Calculated properties

When ZrTiTe3 (P21/m) is calculated with r2SCAN+rVV10, the bulk modulus is 49 GPa.

When intermetallic V₄Mo₂Al₃ (C2/m, monoclinic) is calculated with DFT-r2SCAN, the bulk modulus is 146 GPa.

When manganese zinc germanide (Mn₂ZnGe) (P4/mmm, tetragonal) is calculated with DFT-r2SCAN, the bulk modulus is 96 GPa.

We ran r2SCAN+rVV10 on C₄H₁₂F₁₀N₂Th₂ (P2₁/c, monoclinic) and found that its bulk modulus is 55 GPa.

We ran DFT-r2SCAN on intermetallic La₂Mg₄PdAg (Amm2, orthorhombic) and found that its bulk modulus is 52 GPa.

When α-boron suboxide is calculated with DFT-r2SCAN, the bulk modulus is 237 GPa. Experimentally, it has a bulk modulus of 228 GPa.

When stillwellite-type lead borophosphate is calculated with DFT-r2SCAN, the bulk modulus is 102 GPa.

When intermetallic BaCaPtGa (Amm2, orthorhombic) is calculated with DFT-r2SCAN, the bulk modulus is 27 GPa.

When intermetallic TaWMo₆ (P4/mmm, tetragonal) is calculated with DFT-r2SCAN, the bulk modulus is 270 GPa.

We ran DFT-r2SCAN on Ba₂Pt₆SiAs (R3̄m, rhombohedral) and found that its bulk modulus is 122 GPa.

We ran DFT-r2SCAN on silver chromium hafnium sulfide (AgCrHfS₄) (Imma, orthorhombic) and found that its bulk modulus is 82 GPa.

We ran DFT-r2SCAN on RbGe₃TaO₉ (P6̄c2, hexagonal) and found that its bulk modulus is 73 GPa.

We ran DFT-r2SCAN on SrHCl (strontium hydride chloride) (P4/nmm, tetragonal) and found that its bulk modulus is 43 GPa.

We ran DFT-r2SCAN on Sr8AgZn2 (C2/m) and found that its bulk modulus is 17 GPa.

We ran r2SCAN+U on PbMnO(BO₃) (Pnma, orthorhombic) and found that its bulk modulus is 65 GPa.

We ran r2SCAN+rVV10 on strontium lanthanum telluride (SrLa₃Te₄) (Cmmm, orthorhombic) and found that its bulk modulus is 54 GPa.